Simulation summary

1. Sn3Ge3Si4 (space group Cm), neutral Ge vacancy (next to 1 Ge and 3 Sn), 30-atom cell, from the pure elements: GGA-PBE (remark: doubtful) formation energy 1.21 eV
2. Li₃Au (space group Fm-3m, no. 225), neutral V_Li center (next to 4 Au and 4 Li), 32-atom cell, Au-rich: GGA-PBEsol formation energy 0.09 eV
3. TaW₂SnSe₃S₅ (space group P3m1, no. 156), neutral V_Se center (next to 3 Ta), 48-atom cell, from the pure elements: r²SCAN (remark: doubtful: it includes the strain energy of another functional's geometry) formation energy 2.13 eV
4. In2Ga3Sb5 (space group P1), neutral Ga vacancy (site 2 of 3), 30-atom cell, from the pure elements: GGA-PBE (remark: doubtful) formation energy 1.97 eV